First-principles data

Within HSE06, palmierite (K2Pb(SO4)2) is found to have a calculated least direct gap of 6.27 eV, a calculated band gap with spin-orbit coupling of 5.36 eV and a calculated least direct gap with spin-orbit coupling of 5.61 eV.
Within r2SCAN, AuZn8 in I4/mmm, tetragonal is found to have a plasma frequency of 8.72 eV, a rms Fermi velocity of 12.0 ×10⁵ m/s, a resistivity times mean free path of 8.26 ×10⁻¹⁶ Ω m², a lowest plasma frequency of 8.35 eV, a highest plasma frequency of 9.42 eV and a resistivity times mean free path along best axis of 7.41 ×10⁻¹⁶ Ω m².